{"compound": "Ti2ZrBa3O9", "space_group": "P4/mmm, tetragonal", "system": "ε_biax = -3.6% in the (001) plane, all other strains zero", "method": "WC", "electron effective mass [m_e]": 0.56}
{"compound": "AlGaN2", "space_group": "P3m1, trigonal", "method": "HSE06@PBE", "computed band gap [eV]": 4.22}